LAK predicts that Ir₂SbAsTe₂ (space group P2₁, monoclinic) (remark: doubtful: it includes the strain energy of another functional's geometry) has an enthalpy of mixing ΔH_mix from the Pca21 end members IrAsTe and IrSbTe of 24.25 meV/atom.
LAK gives Ir₄SbAs₃Te₄ (space group P1, triclinic) (remark: doubtful: it includes the strain energy of another functional's geometry) an enthalpy of mixing ΔH_mix from the Pca21 end members IrAsTe and IrSbTe of 19.70 meV/atom.